First-principles data

Compound & Symmetry & Method & Result \\
\hline
CdPb3S3Se & R3m & PET-MAD-S 1.6 (machine-learned potential) & average volume per atom 26 Å³ per atom \\
GdSc4 & I4/mmm & PBEsol & unit-cell parameter a 3.277 angstrom; unit-cell parameter c 23.07 angstrom; mass density 4.519 g/cm3; avg. NN distance rNN 3.233 angstrom \\